| Formula | Space group | System | Functional | Remark | Result |
|---|---|---|---|---|---|
| argutite (GeO2) | - | Mn_{Ge}, net spin 3 μB at charge 0 and 4 μB at charge -1 | HSE06 | a lower electronic state was found; such energies were too low in their lab check | vertical luminescence energy for conduction-band electron capture, initial defect charge 0 0.13 eV; vertical photoionisation energy for electron release from charge state -1 2.43 eV; vertical optical emission energy, defect to valence band, charge -1 before capture 1.35 eV; optical ionization energy (vertical) for hole detrapping from charge 0 3.64 eV |
| alpha-SnO | No. 129 | F_{O} | DD-RSH-CAM + a hydrogenic model with r²SCAN's band mass | an unsure finite-size correction; the host's gap may be too wide; this method missed its lab check | (+/0) CTL above the VBM 0.55 eV |
| the reaction TiCpCl3* → TiCpCl2* + Cl* on Si-terminated C54-TiSi2(111) precovered with 13.9 H per nm² | - | 1.36 nm² cell | harmonic transition-state theory on rev-vdW-DF2 | this method missed its lab check on clean surfaces' barriers; the surface itself rearranges; may include a further rebuilding of the surface; may be too fast, as any rise to the separated fragments isn't counted | base-10 logarithm of the forward reaction rate constant in s⁻¹ at 200 °C 2.8; base-10 logarithm of the forward reaction rate constant in s⁻¹ at 300 °C 4.4; base-10 logarithm of the forward reaction rate constant in s⁻¹ at 400 °C 5.5; log10 of the probability of reaction per impinging gas molecule at 300 °C, provided the layer does not block it -8.3 |
| monoclinic HfO2(001) slab confined between the (001) faces of two TaN electrodes | - | O atom (bonded to 2 Hf at 2.00 to 2.20 Å and 1 Ta at 2.02 Å; 3.7 Å from the defect's centre; 1.8 Å into the monoclinic HfO2(001) from the electrode's outer plane) at Al on Hf's site (3.2 Å into the monoclinic HfO2(001) from the electrode's outer plane) in a stack | PBEsol ΔSCF on r²SCAN geometries | atoms' shifts narrowly missed their lab check; one small model of the interface; the stack has a lower, rebuilt form; includes a wider rearrangement of the stack; atoms move off their sites | XPS binding-energy shift of O 1s from the same atom's defect-free value -0.35 eV; initial-state part of the defect-induced O 1s BE shift (same atom, with vs. without the defect) -0.40 eV; final-state relaxation contribution to the O 1s BE shift vs. the same atom with no defect 0.05 eV |
| CH3NCH2 on the Co/Si-terminated (110) surface of CoSi2 | - | - | optB88-vdW//rev-vdW-DF2 | the same calculation in rev-vdW-DF2 missed its lab check on binding energies | adsorption Gibbs free energy ΔG_ads(T, p) at T = 200 °C and p = 10 Pa, harmonic approximation -0.64 eV; adsorption Gibbs free energy ΔG_ads(T, p) at T = 300 °C and p = 10 Pa, harmonic approximation -0.37 eV; adsorption Gibbs free energy ΔG_ads(T, p) at T = 400 °C and p = 10 Pa, harmonic approximation -0.11 eV |
| tetragonal HfSiO4 | No. 141 | La_{Hf}-P_{Si} pair, charge -1, spin 1/2, about C1 symmetry, nucleus: Si with 4 O at 1.62 to 1.63 Å, 3.29 Å from the atom with the most spin | HSE06 | this charge is never the stable one | integrated spin magnetization in the atom's Voronoi volume 0.009 electrons; d-orbital spin population in the atom's PAW sphere 0.001 electrons |
| gaseous Cr(CO)4(PH3)⁺ | - | quartet, cation of: tetracarbonyl(phosphine)chromium | PBE0-D3(BJ)//ωB97X-D3(BJ) | a ground state's spin is unsure | electronic energy of the S = 1/2 state relative to the S = 3/2 state 0.12 eV |
| unterminated amorphous Al2O3 | - | one impact of a neutral 35 eV Ar atom, incident along the normal, aimed at a point 0.1 Å from the middle of the widest gap between the top atoms, on a line that passes 0.60 Å from O 1.6 Å below the top and 1.78 Å from Al 1.7 Å below the top, slab at 0 K, depths below the host's highest atom, negative above it | r²SCAN molecular dynamics | one trajectory, not a mean; a learned potential made the glass | projectile–nearest-atom separation at 1 fs 3.35 Å; projectile–nearest-atom separation at 6 fs 2.71 Å; projectile–nearest-atom separation at 11 fs 2.11 Å; projectile–nearest-atom separation at 16.1 fs 1.65 Å; projectile–nearest-atom separation at 18.3 fs 1.59 Å; projectile–nearest-atom separation at 23 fs 1.77 Å |
| gas-phase oxidative addition Ru(C2H5)Cp(CO) + PH3 → RuH(C2H5)(PH2)Cp(CO) | - | - | transition-state theory with Eckart tunneling on ωB97M-V//ωB97X-D3(BJ) | this method missed its lab check on rates; overstated, as the saddle lies below the reactants; may be far slower at low pressure | decadic logarithm of the reaction rate constant in cm³ per molecule per second at 100 °C in the high-pressure limit -14.8; decadic logarithm of the reaction rate constant in cm³ per molecule per second at 200 °C in the high-pressure limit -14.6; decadic logarithm of the reaction rate constant in cm³ per molecule per second at 300 °C in the high-pressure limit -14.3; decadic logarithm of the reaction rate constant in cm³ per molecule per second at 400 °C in the high-pressure limit -14.2 |
| 4H-SiC | - | Si_{C}-F_{i} pair, on the hexagonal site of C, net spin 0 μB at charge +1 and 1 μB at charge 0, in a metastable form at charge +1 | HSE06 | one charge is never the lowest (negative U); the carrier changes its orbital on the way; one vibration describes it poorly; such barriers missed their lab check, and real ones can be far lower | classical barrier for hole capture at charge state 0 (configuration-coordinate diagram) 0.19 eV |
| WSSe bilayer undergoing AbA BcB → AbA CaC interlayer sliding, layers Se-W-S (lower) and S-W-Se (upper) counted from the bottom | - | at +2% biaxial strain, sites lettered from the bottom, anions in capitals | HSE06-D3(BJ) on r²SCAN+rVV10 geometries | not checked against measurements | change in the electrostatic potential jump, upper minus lower vacuum 125.0 mV; magnitude of ΔP_2D/2 on switching (out-of-plane dipole per unit area) 0.553 pC/m |
| β-Si3N4(0001) (clean surface) | - | etch step PF3(g) → F (on 1 Si) + PF2 (on 1 N and 1 Si) (PF3 breaking its P-F bond), 1.50 nm² cell | r²SCAN+rVV10 | not checked against measurements; a barrierless path may exist; the path starts from an adduct; the saddle covers only a later part of the step; the surface is metastable, as it has a lower form | activation energy E_a with respect to the adsorbed reactant state 0.08 eV; E_TS (relative to separated reactants) -1.66 eV |